Calculations on tetragonal HfS (hafnium monosulfide) in I41md with DFT (LDA) yield a volume of 16.3 Å³/atom. Calculations on orthorhombic GaB4N4Sb in Imm2 with r²SCAN+SOC yield a volume of 9.3 Å³/atom. Calculations on tetragonal SnCuAg in I4/mmm with PET-OMAD-S (machine-learned potential) yield a volume of 17.7 Å³/atom. With vdW-DF3-opt2, we obtain for rhombohedral Na5NCl2 in R-3m a volume of 21.1 Å³/atom. Calculations on In3P2As in Cm with Hartree-Fock yield a volume of 27.6 Å³/atom. With DFT (LDA), we obtain for Al5PBi2Sb2 in R3m (-0.8% biaxial strain in the (0001) plane) a volume of 27.7 Å³/atom. With DFT (r2SCAN), we obtain for hexagonal Ga2PdPtTi2 in P-6m2 (at 8 GPa) a volume of 14.5 Å³/atom. Calculations on tetragonal AuV8 in I4/mmm (+2% biaxial strain in the (001) plane) with hybrid DFT (HSE06) yield a volume of 13.7 Å³/atom.